compound & space group & case & functional & remark & result \\
\hline
Li3Zn2SbO6 & C2/m & Zn on the Sb site & HSE06 & - & (2-/3-) thermodynamic transition level above the valence band edge 1.45 eV; (2-/3-) thermodynamic transition level below the conduction band edge 3.09 eV \\
stannite-type Cu2ZnSiS4 & - & substitutional Li impurity at the Zn site & HSE06 & - & (0/-) thermodynamic transition level above the valence band edge 0.15 eV; (0/-) thermodynamic transition level below the conduction band edge 2.39 eV \\
β-V2O5 & - & missing O atom, on the 2e position, fractional coordinates 0.68, 0.25, 0.0 & HSE06 & further charges may be stable & (2+/+) thermodynamic transition level above the valence band edge 1.49 eV; (2+/+) thermodynamic transition level below the conduction band edge 1.40 eV \\
C-type Sc2O3 & - & Zr-Zr pair (Zr_Sc–Zr_Sc) & PBE0 & - & (2+/0) thermodynamic transition level above the valence band edge 5.12 eV; (0/-) thermodynamic transition level above the valence band edge 5.90 eV; (-/2-) thermodynamic transition level above the valence band edge 6.00 eV \\
NaLuS2 & R-3m & substitutional Ni impurity at the Lu site & HSE06 & - & (+/0) thermodynamic transition level above the valence band edge 0.33 eV; (+/0) thermodynamic transition level below the conduction band edge 2.94 eV; (0/-) thermodynamic transition level above the valence band edge 0.61 eV; (0/-) thermodynamic transition level below the conduction band edge 2.67 eV; (-/2-) thermodynamic transition level above the valence band edge 3.04 eV; (-/2-) thermodynamic transition level below the conduction band edge 0.24 eV \\
Mg5CdS6 & C2/m & Li on Cd's site & DD-RSH-CAM & - & (+/-) thermodynamic transition level above the valence band edge 0.57 eV; (+/-) thermodynamic transition level below the conduction band edge 3.12 eV \\
CaF2 & Fm-3m & La-Na pair (La_Ca–Na_Ca) & PBE0 & - & (+/0) thermodynamic transition level above the valence band edge 1.21 eV; (0/-) thermodynamic transition level above the valence band edge 9.50 eV \\
SrCaSn & Pnma & interstitial Ca & DD-RSH-CAM & further charges may be stable & (2+/+) thermodynamic transition level above the valence band edge 0.58 eV; (2+/+) thermodynamic transition level below the conduction band edge 0.03 eV; (+/0) thermodynamic transition level above the valence band edge 0.61 eV; (+/0) thermodynamic transition level below the conduction band edge 0.00 eV \\